orthorhombic Al3InP2As2 [Pmm2], +0.8% uniaxial strain parallel to [100] / PBE / calculated smallest direct gap 1.369 eV